DFT results

According to hybrid DFT (HSE06), a MoCo$_5$(10-10) slab in P-62m (film thickness 15.1 Å) has a density of states within about 0.2 eV of the Fermi level of 0.327 states/eV per atom, a spin polarisation near the Fermi level of 26.84 % and a largest spin moment on one atom of 2.122 μB. According to hybrid DFT (HSE06), the (110) surface of TiRu2Ni3Al4 in P4mm (8.4 Å film) has a work function of 4.6 eV. According to hybrid DFT (HSE06), Al$_{\mathrm{Zn}}$ (next to 4 Te) in Zn$_3$STe$_2$ in C222 (1/12 substitution) (remark: doubtful: it includes the strain energy of another functional's geometry) has a substitution energy of 1.2 eV. According to DFT (LDA), Cu$_4$Pd$_2$Co$_8$NiPt in I4/mmm has a density of states within about 0.4 eV of the Fermi level of 1.216 states/eV per atom, a spin polarisation near the Fermi level of -63.14 %, a largest spin moment on one atom of 1.640 μB and an energy of mixing from Cu2PdCo4Ni and Cu2PdCo4Pt in the P4/mmm structure of 0.853 meV/atom. At the DFT-PBEsol level, AlGaSb2O8 in Cm shows a volume of 12 Å³ per atom. At the hybrid DFT (HSE06) level, a neutral Na vacancy in RbNaMg2P2 in P4mm (24-atom cell) (remark: doubtful) shows a net spin moment of the cell of 1 μB. At the DFT-PBEsol level, the (111) surface of Rb2PoBr6 in Fm-3m (6.2 Å film) shows an ionization potential of 6.4 eV. At the DFT (r2SCAN) level, a SrCaRhGa(11-20) slab in R3m (film thickness 6.4 Å) shows a mean distance to the nearest neighbour of 2.721 Å, a distance between the film's outermost nuclei of 4.494 Å and a shortest distance between two atoms of 2.358 Å.